HSE06 hybrid DFT run on rutile (TiO2), interstitial H (H(i)), charge 0, spin 1/2, about C1 symmetry, nucleus: Ti with 6 O at 1.97 to 2.12 Å, with the most spin (remark: hardly checked against measurements for such a metal; the orbital term is left out, and may be large) finished: ⁴⁷Ti anisotropic hyperfine coupling b (A∥ = a + 2b) = 14.0 MHz